Calculated properties

At the PBEsol level, Ni_Co in Mn2Fe3Co (P3m1) (site fraction 1/6) shows a density of states within about 0.4 eV of the Fermi level of 1.184 states/eV per atom, a spin polarisation near the Fermi level of 45.67 %, a net spin moment of the cell of 65.72 μB and a largest spin moment on one atom of 2.415 μB.

At the r2SCAN level, Sc12Te11BrS12 (Imm2) shows a density of states within about 0.4 eV of the Fermi level of 0.288 states/eV per atom.

At the PBEsol level, a neutral Al-on-Mn antisite in ScMn4Al8 (I4/mmm) (26-atom cell) shows a density of states within about 0.4 eV of the Fermi level of 0.613 states/eV per atom.

According to r2SCAN+SOC, Pd substituting for Pt in Y4PtIn3 (P4/mmm) (1 in 4) has a density of states within about 0.4 eV of the Fermi level of 0.567 states/eV per atom.

According to PBEsol, V2CoRu (P4/mmm) has a density of states within about 0.4 eV of the Fermi level of 1.165 states/eV per atom, a spin polarisation near the Fermi level of 20.48 %, a largest spin moment on one atom of 1.284 μB and an energy of mixing from VRu and VCo in the Pm-3m structure of -6.611 meV/atom.

According to r2SCAN+D3(BJ)-ATM, Cd_Ag (site 3 of 3) in CaAg6Al6 (C2/m) (site fraction 1/12) has a density of states within about 0.4 eV of the Fermi level of 0.270 states/eV per atom.

At the PBEsol level, W substituting for Ti in TiNb5 (C2/m) (1 in 4) shows a density of states within about 0.4 eV of the Fermi level of 1.390 states/eV per atom.

At the OFR2 level, Rh5PdSe8 (I-4m2) shows a density of states within about 0.4 eV of the Fermi level of 0.553 states/eV per atom.

According to BEEF-vdW, Cu_Ga in Ba3Ga2Si4 (C2/m) (site fraction 1/6) has a density of states within about 0.4 eV of the Fermi level of 0.427 states/eV per atom.

According to PBEsol, Zn_Ag in a sheet of Ag2TcBr6 (site fraction 1/8) has a density of states within about 0.4 eV of the Fermi level of 0.790 states/eV per atom.

At the PBEsol level, La2Ni2GeAs (P-6m2) shows a density of states within about 0.4 eV of the Fermi level of 0.712 states/eV per atom.

At the PBEsol level, Al_Ge (site 8 of 9) in Ge9C (R3m) (site fraction 1/36) shows a density of states within about 0.4 eV of the Fermi level of 0.122 states/eV per atom.

At the HSE06 level, Vac_In⁰ (next to 1 As, 2 In and 3 Sb) in In3AsSb2 (P1) (calculated in a cell of 36 atoms) shows a density of states within about 0.4 eV of the Fermi level of 0.335 states/eV per atom.

At the r2SCAN+SOC level, Bi_Si in pentaniobium trisilicide (Nb5Si3) (P63/mcm) (doped with 8.33% bismuth) (remark: doubtful: the average over energy may be far from the value at the Fermi level itself, and can even change the other way) shows a density of states within about 0.4 eV of the Fermi level of 0.551 states/eV per atom.

According to HSE06, FePdP (P4/nmm) has a density of states within about 0.4 eV of the Fermi level of 0.485 states/eV per atom.

According to PBEsol, a neutral Pd vacancy (site 3 of 4) in VPd9Zn2 (P4/mmm) (48-atom cell) has a density of states within about 0.4 eV of the Fermi level of 0.875 states/eV per atom.

At the PBEsol level, Nb2Ni (I4/mcm) shows a density of states within about 0.4 eV of the Fermi level of 1.057 states/eV per atom.

According to r2SCAN, Zr substituting for Y in Ca4Y3ScTe8 (R-3m) (1 in 6) has a density of states within about 0.4 eV of the Fermi level of 0.438 states/eV per atom.

At the PBEsol level, Vac_Mg⁰ in MgHf3Pd4 (P4/mmm) (calculated in a cell of 32 atoms) shows a density of states within about 0.4 eV of the Fermi level of 0.799 states/eV per atom.

According to PBEsol, SrMg2Ag9 (R-3m) has a density of states within about 0.4 eV of the Fermi level of 0.337 states/eV per atom.

At the TM level, Ir_Ru in CaRuBN (P4/nmm) (doped with 25% iridium) shows a density of states within about 0.4 eV of the Fermi level of 0.457 states/eV per atom.

According to LDA, Sc5Sb4Se (Immm) has a density of states within about 0.4 eV of the Fermi level of 0.328 states/eV per atom.

According to r2SCAN, Ni2AuIn (P4/mmm) (remark: doubtful: the average over energy may be far from the value at the Fermi level itself, and can even change the other way) has a density of states within about 0.4 eV of the Fermi level of 0.550 states/eV per atom.

At the r2SCAN level, Zr substituting for Ta in TaVAl6 (P4/mmm) (1 in 4) shows a density of states within about 0.4 eV of the Fermi level of 0.238 states/eV per atom.